First-principles data

Calculations on orthorhombic Ni3 Y1 Zn2 (Cmmm, no. 65) with rVV10+U yield an average DOS within approximately ±0.4 eV of the Fermi level of 0.532 states/eV per atom. Calculations on trigonal Ag1 Co1 Ru2 (P3m1, no. 156) with MACE-MPA-0 (machine-learned potential) yield a C44 of 56.66 GPa, a Poisson's ratio (Voigt–Reuss–Hill average) of 0.296, a polycrystalline P-wave velocity of 5.307 km s⁻¹, a S-wave velocity of the polycrystalline material of 2.856 km s⁻¹ and a Debye temperature derived from elastic moduli of 392.6 K. With HSE03, we obtain for the (110) surface of HfZr4N (P-1) (3.7 Å film) (remark: doubtful: it includes the strain energy of another functional's geometry) a specific surface energy of 1.95 J m-2. With DFT (LDA), we obtain for the (001) surface of orthorhombic Cd1 Te1 (Pnma, no. 62) (7.7-Å-thick slab) (remark: doubtful: the cells may differ in a second way, such as a distortion that only some of them made, so their differences needn't come from the stated change) a computed lowest direct band-gap energy E_dir of 1.445 eV. Measurements on bulk Cd1 Te1 (β, F-43m) find a band gap of 1.44 eV (300 K).